DFT results

Within HSE06@PBE, a N substitutional on O (site 2 of 3) in monoclinic Cd₃TeO₆ (4.17% N doping) is found to have a calculated widest gap in the density of states around E_F of 1.653 eV, a calculated E_LUMO − E_HOMO of 1.653 eV, a total spin moment m_s of the cell of 1 μB and a maximum atom-resolved spin moment of 0.266 μB.
Within DFT-PBE, a neutral Si-site vacancy in SiO₂ [#182] (supercell of 36 atoms) is found to have a calculated widest gap in the density of states around E_F of 4.396 eV and a calculated E_LUMO − E_HOMO of 0.162 eV. Experiment gives undoped SiO2 (amorphous, fused silica) a band gap of 9.0 eV (298 K).
Within DFT-HSE06, a S substitutional on Cl in Cs₂ReCl₆ [#225] (1/24 substitution) (remark: doubtful) is found to have a calculated widest gap in the density of states around E_F of 1.210 eV.
Within DFT-PBE, a neutral Rb-site vacancy in Rb₄TiSe₄ [#215] (supercell of 36 atoms) is found to have a calculated widest gap in the density of states around E_F of 2.212 eV and a calculated E_LUMO − E_HOMO of 0.000 eV.